Computed values

zircon-type lutetium orthovanadate [I4_1/amd, tetragonal] was studied in r2SCAN, where its onset of strong absorption (10 per μm) equals 3.995 eV, its reflectance at 589 nm equals 15.17 %, its refractive index at 589 nm equals 2.276, its extinction coefficient at 589 nm equals 0.000, its refractive index at 193 nm equals 2.278 and its extinction coefficient at 193 nm equals 1.088.
Within MN15, Sr4SnO6 [R-3c] is found to have an onset of strong absorption (10 per μm) of 6.895 eV, a reflectance at 589 nm of 7.978 %, a refractive index at 589 nm of 1.787, an extinction coefficient at 589 nm of 0.000, a refractive index at 193 nm of 2.133 and an extinction coefficient at 193 nm of 0.099.
Within HSE06, Ba4Si3GeN8 [P-4] is found to have an onset of strong absorption (10 per μm) of 4.098 eV, a reflectance at 589 nm of 15.41 %, a refractive index at 589 nm of 2.292, an extinction coefficient at 589 nm of 0.000, a refractive index at 193 nm of 2.695 and an extinction coefficient at 193 nm of 0.960.
Within PBEsol, Sr3Al3Si2NbO14 [P321, trigonal] is found to have an onset of strong absorption (10 per μm) of 4.167 eV, a reflectance at 589 nm of 9.742 %, a refractive index at 589 nm of 1.907, an extinction coefficient at 589 nm of 0.000, a refractive index at 193 nm of 1.939 and an extinction coefficient at 193 nm of 0.326.
Mg3Cd2BeS3Te3 [Cm, monoclinic] was studied in PBEsol, where its onset of strong absorption (10 per μm) equals 3.070 eV, its reflectance at 589 nm equals 23.08 %, its refractive index at 589 nm equals 2.843, its extinction coefficient at 589 nm equals 0.124, its refractive index at 193 nm equals 1.863 and its extinction coefficient at 193 nm equals 2.196.
Ca4BiTe2Br [Cccm] was studied in PBEsol, where its onset of strong absorption (10 per μm) equals 1.855 eV, its reflectance at 589 nm equals 32.19 %, its refractive index at 589 nm equals 3.408, its extinction coefficient at 589 nm equals 0.821, its refractive index at 193 nm equals 1.384 and its extinction coefficient at 193 nm equals 1.804.
Within PBEsol, Mg2Ga4SnGeN8 [Amm2, orthorhombic] is found to have an onset of strong absorption (10 per μm) of 2.979 eV, a reflectance at 589 nm of 20.41 %, a refractive index at 589 nm of 2.622, an extinction coefficient at 589 nm of 0.245, a refractive index at 193 nm of 2.452 and an extinction coefficient at 193 nm of 1.382.
Within r2SCAN, Ra2Na3AgSi2S8 [P2, monoclinic] is found to have an onset of strong absorption (10 per μm) of 4.189 eV, a reflectance at 589 nm of 14.70 %, a refractive index at 589 nm of 2.243, an extinction coefficient at 589 nm of 0.000, a refractive index at 193 nm of 2.430 and an extinction coefficient at 193 nm of 1.252.